crystal  space group  case  functional  work function [eV]
rhombohedral WVNb2C3(11-20)  R3m, no. 160  thickness t = 7.7 Å  r2SCAN meta-GGA  3.7
orthorhombic NbVO4(010)  Pbcn, no. 60  thickness t = 5.7 Å  WC  4.3
rhombohedral Sn2Te2Se  R-3m, no. 166  freestanding sheet, 2 monolayers  DFT-LDA  5.0
tetragonal PdY2Ge2(100)  P4/mbm, no. 127  thickness t = 10.1 Å  r2SCAN+SOC  3.2